Co₃Fe₄Ni (P4/mmm, #123); MEAM (force field) (remark: without LO-TO splitting); top zone-centre optical mode: 284 cm⁻¹